First-principles data

According to r²SCAN, chromic sulfide (R-3c, rhombohedral) has a gap slope with pressure of 9.4 meV/GPa, a computed gap slope with log volume of -1.00 eV, a computed least direct gap slope with log volume of -0.89 eV, a log moment slope with log volume of 0.44 and a hydrostatic bulk modulus of 106 GPa. At the r2SCAN+U level, Ca2HfVO6 (C2/m) shows a gap slope with pressure of -6.3 meV/GPa, a computed gap slope with log volume of 1.14 eV, a computed least direct gap slope with log volume of 1.01 eV, a log moment slope with log volume of 0.43 and a hydrostatic bulk modulus of 181 GPa.